Computed values

## clean Ir(111), C atom (in C4H10NSi; bonded to 2 H, N and C; one of 2 alike) of reacted SiH3(NEt2) (split into C4H10NSi (on Ir) and 3 × H (on Ir)), coverage = 0.98/nm2
r2SCAN ΔSCF on r2SCAN+rVV10 geometries results
remark: not checked against measurements; other products may be lower
initial-state part of the C 1s shift (relative to C bonded to 2 H, N and C in gaseous SiH3(NEt2), after adding the adsorbate-free surface's work function): 1.36 eV

## monoclinic P21/c HfO2 doped with 25% Sn on the cation sites, cell and ions relaxed to zero stress, single Hf24Sn8O64 SQS cell
r2SCAN+rVV10 results
average Bader charge per Sn atom: 2.60 e
average Bader charge per Hf atom: 2.73 e
average Bader charge per O atom: -1.35 e

## Al/Ni-terminated NiAl(110) with adsorbed HI
detailed balance with unit sticking on optB88-vdW//rev-vdW-DF2 results
remark: the same calculation in rev-vdW-DF2 missed its lab check on binding energies; some starts fell apart, so it may be short-lived
log10 k_des(200 °C) in s⁻¹: 9.8
log10 k_des(300 °C) in s⁻¹: 10.5
log10 k_des(400 °C) in s⁻¹: 10.9

## transfer of CrO2F2 from the crystal to the gas phase, P21/c, layered, Z(primitive) = 4
rev-vdW-DF2 results
remark: this method missed its lab check on differences between like compounds; probably too high, as the crystal has no thermal expansion or disorder; the volume may be wrong, to judge by measurements; the crystal's bond lengths may be wrong, to judge by measurements
molar entropy of sublimation at T = 298 K and p = 1 bar: 167 J/(mol K)

## dried a-SiO2 with strained, exposed Si atoms and 1.4 free OH groups per nm², reacted F2 (split into 2 × F (on Si)), coverage = 0.69/nm2
r2SCAN on r2SCAN+rVV10 geometries results
remark: one small patch, and a learned potential made the glass; the surface is metastable, as it has a lower form; other products may be lower
adsorption-induced vacuum level shift ΔE_vac (relative to the surface without adsorbate): 0.34 eV

## polar orthorhombic (Pca21) ZrO2 with Sr on 3.12% of the cation sites and compensating vacancies on 1.56% of the O sites, (111) film at 0% biaxial strain, one quasi-random Zr31SrO63 cell, uniform polarization reversal with oxygen crossing the cation planes, through Pbcm
r2SCAN+rVV10 results
remark: this method missed its lab check; real films switch at far lower fields
ideal coercive field from the steepest point of the switching energy profile, forward: 15.7 MV/cm
homogeneous-switching coercive field from the path's steepest slope, backward: 14.4 MV/cm

## a free-standing (100) film of 6 cation layers cut from polar orthorhombic (Pca21) Hf0.5Zr0.5O2, polar axis c, Hf and Zr in alternate planes, with 1 HCl taken up on each face per 26 Å² cell
HSE06 on r2SCAN+rVV10 geometries results
remark: not checked against measurements; sensitive to the arrangement of H; the k-mesh can miss a band edge
IP of the P+ surface: 8.19 eV
ionization potential of the negatively polarized surface: 8.41 eV
P+ surface electron affinity: 3.40 eV
electron affinity (EA) on the face with negative polarisation charge: 3.62 eV
calculated band gap (counting any surface states): 4.79 eV

## unimolecular decomposition of SOCl(g) to SO(g) and Cl(g)
r2SCAN-D4//ωB97X-D3(BJ) results
remark: not checked against measurements
bond dissociation energy (BDE) at 0 K: 2.46 eV

## N_O in amorphous In-Ga-Zn-O (In:Ga:Zn = 2:1:1), parent site O, CN = 3: Ga (1.79 Å), Zn (1.93 Å), In (2.08 Å)
HISS results
remark: a learned potential made the glass; not checked against measurements, and a related check on crystals missed; one site in one model
reaction energy for filling the oxygen vacancy with ½N2 (charge state 0 → -1, Fermi level at the CBM, negative if favorable): 0.44 eV
reaction energy for filling the oxygen vacancy with ½N2 (charge state +2 → -1, Fermi level at the CBM, negative if favorable): -0.52 eV

## amorphous HfO2, reaction Hf-O + H2O → Hf-OH + H-O of one molecule with one Hf-O bond, at one 2.21 Å bond picked as typical, with the attacked Hf bonded to 6 O, and the leaving O to 4 Hf at angles of 92°, 97° and 121° to the bond
PBE0-D3(BJ) on r2SCAN+rVV10 geometries results
remark: barely checked against measurements; a learned potential made the glass; other bonds change too; probably about 0.2 eV too low, to judge by coupled cluster on molecules; the search is unsure in glasses with a metal
energy of the transition state with respect to the separated reactants (free molecule and glass): 1.50 eV
activation energy Ea from the lowest-energy pre-reaction state at the bond: 0.45 eV

## YNiP [No. 194], r²SCAN geometry
r2SCAN + Boltzmann transport with a constant mean free path results
remark: this method missed its lab check; the bands' parts of the mean Hall coefficient nearly cancel, so unequal scattering could change even its sign
normal Hall coefficient at 295 K (low field along a, negative for n-type conduction): -3.03 ×10⁻¹⁰ m³/C
initial slope dρ_H/dB of the ordinary Hall resistivity at 295 K for B ∥ c (negative if electron-like): 6.87 ×10⁻¹⁰ m³/C
low-field ordinary Hall constant at 295 K, averaged over field directions (positive if hole-like): 0.273 ×10⁻¹⁰ m³/C

## Si2N2O [Cmc21], vacancy of Si, charge 0, atom: N with 2 N at 1.30 to 1.33 Å, part of the defect
r2SCAN ΔSCF results
remark: such values missed their lab check
initial-state N 1s binding-energy shift with respect to the pristine crystal: 4.76 eV